Relaxed structures from a DFT study of the reaction SiCl4* → SiCl3* + Cl* on Si-terminated CoSi2(111) precovered with 9.0 Cl per nm²

They can include metastable forms and reference structures, such as a clean host or a free molecule. Learned potentials proposed many of the starting structures, and made any amorphous part.

A slab (Cl10Co36Si72), relaxed in rev-vdW-DF2 with the first 54 atoms held:
118
Lattice="11.3475 0 0 -5.6737 9.8272 0 0 0 30" pbc="T T F"
Si 0 2.184 6
Si 3.783 2.184 6
Si 7.565 2.184 6
Si -1.891 5.46 6
Si 1.891 5.46 6
Si 5.674 5.46 6
Si -3.782 8.735 6
Si 0 8.735 6
Si 3.783 8.735 6
Co 1.891 1.092 6.772
Co 5.674 1.092 6.772
Co 9.456 1.092 6.772
Co 0 4.368 6.772
Co 3.783 4.368 6.772
Co 7.565 4.368 6.772
Co -1.891 7.643 6.772
Co 1.891 7.643 6.772
Co 5.674 7.643 6.772
Si 0 0 7.544
Si 3.783 0 7.544
Si 7.565 0 7.544
Si -1.891 3.276 7.544
Si 1.891 3.276 7.544
Si 5.674 3.276 7.544
Si -3.783 6.552 7.544
Si 0 6.552 7.544
Si 3.783 6.552 7.544
Si 1.891 1.092 9.088
Si 5.674 1.092 9.088
Si 9.456 1.092 9.088
Si 0 4.368 9.088
Si 3.783 4.368 9.088
Si 7.565 4.368 9.088
Si -1.891 7.643 9.088
Si 1.891 7.643 9.088
Si 5.674 7.643 9.088
Co 0 0 9.861
Co 3.783 0 9.861
Co 7.565 0 9.861
Co -1.891 3.276 9.861
Co 1.891 3.276 9.861
Co 5.674 3.276 9.861
Co -3.783 6.552 9.861
Co 0 6.552 9.861
Co 3.783 6.552 9.861
Si 0 2.184 10.633
Si 3.783 2.184 10.633
Si 7.565 2.184 10.633
Si -1.891 5.46 10.633
Si 1.891 5.46 10.633
Si 5.674 5.46 10.633
Si -3.782 8.735 10.633
Si 0 8.735 10.633
Si 3.783 8.735 10.633
Si -1.845 3.264 12.18
Si 1.908 3.262 12.188
Si 5.71 3.267 12.17
Si -3.743 6.531 12.18
Si 3.79 6.54 12.175
Si 0.013 6.553 12.177
Si -5.646 9.795 12.177
Si -1.878 9.816 12.172
Si 1.92 9.817 12.179
Co 3.81 2.176 12.917
Co 0.001 8.756 12.921
Co 0.036 2.15 12.958
Co 7.599 2.178 12.953
Co -1.845 5.445 12.991
Co 1.878 5.449 12.953
Co 5.686 5.453 12.963
Co -3.749 8.705 12.978
Co 3.795 8.714 12.99
Si 9.476 1.082 13.648
Si 3.777 4.363 13.639
Si 7.589 4.365 13.626
Si 1.925 1.069 13.68
Si 5.704 1.122 13.709
Si -1.854 7.621 13.737
Si 1.872 7.645 13.675
Si 5.685 7.639 13.653
Si 0.007 4.311 13.762
Si 3.854 2.184 15.212
Si -0.058 8.888 15.19
Si 0.094 2.101 15.276
Si 7.589 2.149 15.285
Si 1.84 5.446 15.276
Si -1.774 5.457 15.348
Si 5.684 5.47 15.305
Si -3.686 8.641 15.278
Si 3.684 8.637 15.332
Co 7.607 4.371 15.839
Co 9.506 1.028 15.887
Co 3.767 4.398 15.88
Co 5.679 7.642 15.907
Co 2.039 0.97 15.988
Co 5.728 1.173 16.035
Co 1.637 7.603 15.969
Co 0.054 4.205 16.074
Co -1.696 7.627 16.094
Si 2.022 3.158 16.548
Si 9.425 3.211 16.627
Si -5.592 9.802 16.631
Si 5.688 3.395 16.66
Si -3.702 6.539 16.663
Si 3.649 6.575 16.703
Si 1.918 9.774 16.703
Si -2.335 9.419 17.395
Si 0.019 7.126 17.582
Cl 4.964 0.79 18.124
Cl 0.252 5.022 18.219
Cl -0.254 0.452 18.623
Cl 7.95 0.083 18.741
Cl 8.98 3.216 18.658
Cl 5.451 3.714 18.709
Cl 7.428 6.266 18.701
Cl 3.795 6.712 18.77
Cl -3.08 9.216 19.336
Cl 0.008 7.727 19.58
